DFT results

formula, method, remark, Eb of the adatom relative to the free atom (negative = bound) [eV]
a single Mn adatom on bare TaC(100), r2SCAN+rVV10, this method missed its lab check on metal adatoms, -2.161
single Ta atom adsorbed on the Al(111) surface at a biaxial tensile strain of 1.5%, RPBE, "the same calculation in r2SCAN+rVV10 missed its lab check on metal adatoms; the adatom is metastable, as it's lower once it enters or rearranges the surface", -4.153
"Ir/α-quartz SiO₂(0001) (single adatom, bare siloxane-terminated surface)", r2SCAN+rVV10, this method missed its lab check on metal adatoms, -0.986
single Mo atom adsorbed on a pseudomorphic Rh bilayer on Cu(111), r2SCAN+rVV10, "this method missed its lab check on metal adatoms; the adatom is metastable, as it's lower once it enters or rearranges the surface; the adatom is partly embedded, or the surface buckles under it; probably depends on the cell's size; the slab's magnetism may be an artefact; the added element's arrangement is assumed", -5.781
single Sb atom adsorbed on Ir(100), PBEsol, not checked against measurements, -6.042
a single F adatom on monolayer 1T-HfSe2, HSE06+D3(BJ)//r2SCAN+rVV10, not checked against measurements; the program warned about an electronic state; may depend on the cell and k-mesh, -2.562
isolated Na atom adsorbed on the bare (101) facet of anatase TiO₂, PBEsol, the same calculation in r2SCAN+rVV10 missed its lab check on metal adatoms, -2.604
a single C adatom on monolayer h-BN, PBEsol, "not checked against measurements; the adatom is metastable, as it's lower once it enters or rearranges the surface", -1.550
single B atom adsorbed on Ni(100), RPBE, not checked against measurements, -6.526
single Hf atom adsorbed on the bare (001) surface of W₂N in the tetragonal β-Mo₂N structure, RPBE, "the same calculation in r2SCAN+rVV10 missed its lab check on metal adatoms; the adatom is metastable, as it's lower once it enters or rearranges the surface; the surface is metastable, as it has a lower form", -5.283
single adsorbed palladium atom on a pseudomorphic palladium double layer supported on Mo(110), RPBE, "the same calculation in r2SCAN+rVV10 missed its lab check on metal adatoms; the adatom is partly embedded, or the surface buckles under it; probably depends on the cell's size; the added element's arrangement is assumed", -2.413
single Ti atom adsorbed on W(100), PBEsol, the same calculation in r2SCAN+rVV10 missed its lab check on metal adatoms, -6.568
single Co adatom on Ru(0001) with 0.25 ML Mg substituted into the top layer, r2SCAN+rVV10, this method missed its lab check on metal adatoms; the slab's magnetism may be an artefact; the added element's arrangement is assumed, -4.312
a single Ti adatom on monolayer WSe2, rev-vdW-DF2, the same calculation in r2SCAN+rVV10 missed its lab check on metal adatoms; a closer site of lower spin may have been missed, -1.773
single Co atom adsorbed on the Rh(111) surface at a biaxial tensile strain of 3%, RPBE, the same calculation in r2SCAN+rVV10 missed its lab check on metal adatoms, -3.354
H/1T-ZrS₂ monolayer (single adatom), r2SCAN+rVV10, not checked against measurements; may depend on the cell and k-mesh, -1.546
single Pt adatom on unpassivated W-terminated WC(0001), RPBE, the same calculation in r2SCAN+rVV10 missed its lab check on metal adatoms, -5.685
a single Pd adatom on monolayer MoSe2, PBEsol, the same calculation in r2SCAN+rVV10 missed its lab check on metal adatoms, -2.589
a single Al adatom on bare MgO(100), rev-vdW-DF2, the same calculation in r2SCAN+rVV10 missed its lab check on metal adatoms, -1.242
single Ni atom adsorbed on Os(0001), RPBE, the same calculation in r2SCAN+rVV10 missed its lab check on metal adatoms, -3.977
single Cl adatom on clean Si(100)-p(2×2) with buckled dimers, PBEsol, not checked against measurements, -4.136
one adsorbed Cr atom on the bare (100) surface of TiC, rev-vdW-DF2, the same calculation in r2SCAN+rVV10 missed its lab check on metal adatoms, -2.145
single adatom of W on the Ta(110) substrate capped with one pseudomorphic Ru layer, r2SCAN+rVV10, "this method missed its lab check on metal adatoms; a lower site may have been missed; the adatom is metastable, as it's lower once it enters or rearranges the surface; the adatom is partly embedded, or the surface buckles under it; the slab's magnetism may be an artefact; the clean slab's structure differs between functionals; the added element's arrangement is assumed", -7.147
a single H adatom on bare AlN(10-10), PBEsol, not checked against measurements, -2.533